Computed values

ZrNbZn<sub>2</sub> (No. 38) was studied in MACE-MPA-0 (machine-learned potential), where its E<sub>form</sub> equals -0.1 eV per atom.
CeZr<sub>3</sub>O<sub>8</sub> (No. 221) was studied in r²SCAN, where its E<sub>form</sub> equals -3.7 eV per atom.
Zn2GeSiN4 (Pc) was studied in LDA (remark: doubtful: it includes the strain energy of another functional's geometry), where its E<sub>form</sub> equals -0.8 eV per atom.
Al3As2P (Cmc21) was studied in PBE+D3, where its E<sub>form</sub> equals -0.5 eV per atom.
Within PBE, Hf<sub>3</sub>ScGa<sub>2</sub>Al<sub>2</sub> (No. 12) is found to have an E<sub>form</sub> of -0.4 eV per atom.
Fe<sub>3</sub>CoB<sub>4</sub> (No. 6) was studied in PBE, where its E<sub>form</sub> equals -0.4 eV per atom.
Within r2SCAN+rVV10, cubic zirconium mononitride (remark: doubtful: it includes the strain energy of another functional's geometry) is found to have an E<sub>form</sub> of -2.1 eV per atom. As measured, ZrN (Fm-3m) has a formation enthalpy of -87 kcal/mol, or -1.89 eV/atom (298 K).
Within r2SCAN+rVV10, magnesia is found to have an E<sub>form</sub> of -3.0 eV per atom. As measured, it has a formation enthalpy of -143.9 kcal/mol (rock salt).
Within r2SCAN+rVV10, Hf2ZrCN2 (P-3m1) (remark: doubtful: it includes the strain energy of another functional's geometry) is found to have an E<sub>form</sub> of -1.8 eV per atom.
Within SevenNet-0 (machine-learned potential), SnGeSi<sub>2</sub>O<sub>8</sub> (No. 47) is found to have an E<sub>form</sub> of -2.0 eV per atom.
Ti<sub>2</sub>RuAl<sub>3</sub> (No. 119) was studied in WC (remark: doubtful: it includes the strain energy of another functional's geometry), where its E<sub>form</sub> equals -0.5 eV per atom.
Within LDA, WTiO4 (I-4m2) (remark: doubtful: it includes the strain energy of another functional's geometry) is found to have an E<sub>form</sub> of -2.8 eV per atom.
Within PBE+D3, Mg2CdHg2S5 (I-4m2) is found to have an E<sub>form</sub> of -0.9 eV per atom.
YFe3 (R-3m) was studied in SevenNet-0 (machine-learned potential), where its E<sub>form</sub> equals -0.1 eV per atom.
Within PET-OMat-S (machine-learned potential), ZrTiSiGe (No. 11) is found to have an E<sub>form</sub> of -0.8 eV per atom.
Within PET-OMat-S (machine-learned potential), CoB (Pnma) is found to have an E<sub>form</sub> of -0.4 eV per atom.